DFT results

r2SCAN predicts that Ni2Au3CuSn6 (P-31c, #163) (at 12 GPa) has a unit cell dimension a of 6.966 Å, a c-axis length of 10.36 Å, a ρ of 11.32 g cm⁻³, an average nearest-neighbor distance ⟨dNN⟩ of 2.556 Å, a d_min(Sn–first shell) of 2.550 Å and a longest Sn bond length in the first coordination shell of 2.773 Å.